First-principles data

Q: What does r2SCAN+rVV10 give for the reaction O-H* + In(acac)3 → O-In(acac)2* + Hacac (first ligand exchange) on hydroxylated wurtzite ZnO(0001), with 5.6 bridging OH per nm² (1.08 nm² cell) (remark: the polar slab has an unscreened field)?
A: The change in the reaction energy on including ZPE, for separated reactants going to separated products is 0.02 eV.